Simulation summary

rev-vdW-DF2 predicts that bromine loss from adsorbed SiH₃Br (SiH₃Br* → SiH₃* + Br*) on the Mo/Si-terminated (110) slab of tetragonal MoSi₂ (remark: it probably has a faster way to split) has a TS Si···Br distance (bond cleavage) of 2.99 Å, an imaginary frequency of the transition state (magnitude, rigid slab) of 47 cm^-1, a net Bader charge of the adsorbate at the transition state of -0.58 e and a ZPVE correction to the forward barrier height of -0.01 eV.